First-principles data

compound  symmetry  system  theory  remark  result  measured
strontium calcium iron arsenide (SrCa2Fe6As6)  C2/m, #12  -  DFT-PBE  -  formation energy -0.53 eV per atom  -
Fe-Pt-Ni-Ag compound Fe3Pt6Ni2Ag  C2/m, #12  -  DFT-PBE  -  magnetic moment per atom 1.12 μ_B/atom  -
titanium niobium molybdenum nitride (TiNb2MoN4)  P-3m1, #164  under biaxial strain of -1% in the (0001) plane  DFT-PBEsol  -  cell volume per atom 10.0 Å³ per atom  -
tungsten molybdenum sulfide (W2MoS6)  Cm, #8  under biaxial strain of -1.2% in the (001) plane  CHGNet 0.3.0+D3(BJ) (machine-learned potential)  -  total energy per atom referenced to zero strain 1.676 meV/atom; mean biaxial stress (tension positive) -1.265 GPa  -
zirconium titanium tin telluride (Zr2TiSnTe8)  P2/m, #10  -  MACE-MPA-0 (machine-learned potential)  -  Hill-averaged shear modulus G_H 8.34 GPa; modulus of elasticity (Hill average) 20.05 GPa  -
W  Im-3m  -  DFT-PBEsol  -  K_0 323 GPa  bulk modulus 310 GPa (bcc, 298 K)
YScInN3  C2/m  at 16 GPa  DFT (r2SCAN)  -  directionally averaged hole effective mass (harmonic mean) 0.564 mₑ  -
calcium chromium tin oxide (CaCrSnO5)  C2/c, #15  -  DFT (r2SCAN)  -  max. atomic spin moment m_s 2.170 μ_B  -
cadmium mercury zinc telluride (CdHg2ZnTe4)  Pmm2, #25  -  DFT-PBE  -  formation energy -0.30 eV per atom  -
lanthanum lutetium oxide (LaLuO3)  P3m1, #156  (0001) plane strained biaxially by +2.4%, remaining dimensions unchanged  MACE-MPA-0 (machine-learned potential)  -  total energy per atom referenced to zero strain 15.77 meV/atom; mean biaxial stress (tension positive) 6.779 GPa  -
scandium iridium silicide (ScIrSi3)  I4mm, #107  with the lattice vectors of LaIrSi3  LAK  -  density of states N(E) averaged over approximately E_F ± 0.2 eV 0.271 states/eV per atom  -
TiHfSi2  Pmmm  -  RPBE  doubtful: it includes the strain energy of another functional's geometry  formation energy -0.41 eV per atom  -
CsSnIBr2 perovskite  P4/mmm, #123  +2% [110] uniaxial strain, lateral dimensions fixed  DFT-PBE  -  total energy per atom referenced to zero strain 1.581 meV/atom; σ_uniaxial (tensile > 0) 0.588 GPa  -
ZrBrCl  P4/nmm, #129  with the lattice vectors of TiBrCl  DFT-PBEsol  -  density of states N(E) averaged over approximately E_F ± 0.2 eV 1.518 states/eV per atom  -
hafnium titanium nitride (Hf4TiN5)  I4/mmm, #139  under biaxial strain of +1% in the (001) plane  DFT-PBEsol  -  density of states N(E) averaged over approximately E_F ± 0.2 eV 0.353 states/eV per atom; total energy per atom referenced to zero strain 4.416 meV/atom; mean biaxial stress (tension positive) 6.451 GPa  -
Ga4SbAs3  P-43m  -  DFT-PBE  -  cell volume per atom 25.3 Å³ per atom  -